First-principles data

crystal	symmetry	case	method	remark	result
CaNi2O4	I41/a	-	DFT-PBE	-	highest spin magnetic moment among all atomic sites 0.707 μ_B
Co2MnO10Sr5	No. 8	-	PBE+U	-	average volume per atom 14.3 Å³/atom
InSbSeTe2	-	atomically thin sheet, keeping the BiSbTe2Se lattice	DFT-HSE06	doubtful	ionisation energy 5.82 eV
ordered In0.5Ga0.5Sb	No. 9	-	DFT-PBEsol	-	relative energy vs. P3m1 ordering -4.999 meV/atom
ordered W0.5Mo0.5Al5	No. 149	-	PET-OMat-S (machine-learned potential)	-	average volume per atom 15.4 Å³/atom
ordered GaP0.75As0.25	No. 160	-	RPBE	-	theoretical minimum vertical band gap 1.395 eV
InAgO	P4/mmm	-	DFT-PBE	-	D(E) averaged from about 0.2 eV below to about 0.2 eV above EF 0.218 states/eV per atom; ⟨vF⟩ 5.701 10⁵ m/s; C11 78.50 GPa; C12 62.54 GPa; C13 42.91 GPa; C33 185.2 GPa
Al3C4Ti2	No. 194	(11-20) in-plane biaxial strain of -0.5%	PET-MAD-S 1.6 (machine-learned potential)	-	energy relative to the unstrained structure 0.591 meV/atom; average in-plane normal stress (+ tensile, − compressive) -1.813 GPa
Al8CoNi7	No. 47	-	LAK	-	D(E) averaged from about 0.4 eV below to about 0.4 eV above EF 0.412 states/eV per atom; DOS spin polarization near EF -7.62 %; highest spin magnetic moment among all atomic sites 1.214 μ_B
Li3CrP2O8	C2/m	-	PBE+U	-	theoretical band gap on the k-point mesh, which may exceed the true gap (0 if below 0.1 eV) 2.57 eV
ordered Ga0.5Al0.5P	No. 156	ε = -3% along [11-20], all other strain components zero	DFT-PBEsol	-	lowest zone-center optical phonon frequency (negative if imaginary) 82.30 cm⁻¹; mean clamped-ion dielectric constant 9.392; directionally averaged long-wavelength refractive index 3.065
HfO6Pb2Sn	No. 87	-	DFT-PBE	-	theoretical band gap Eg 2.36 eV